Computed values

a search for hops corrected in HSE06 (with a learned potential, which alone relaxed some or all structures) predicts that SrSiF6 (R-3m) has a migration barrier for F by vacancies in all three directions, by HSE06 of 0.945 eV.

a search for hops corrected in HSE06 (with a learned potential, which alone relaxed some or all structures) gives NiBaF6 (R-3m, no. 166) (remark: here with no correction for the supercell's size) a migration barrier for F by vacancies in all three directions, by HSE06 of 0.658 eV.

a search for hops corrected in HSE06 (with a learned potential, which alone relaxed some or all structures) predicts that SnCaF6 (R-3, no. 148) has a migration barrier for F by vacancies in all three directions, by HSE06 of 0.708 eV.

a search for hops corrected in HSE06 (with a learned potential, which alone relaxed some or all structures) predicts that CdYCaNaF8 (I-4m2, no. 119) has a migration barrier for F by vacancies in all three directions, by HSE06 of 0.285 eV.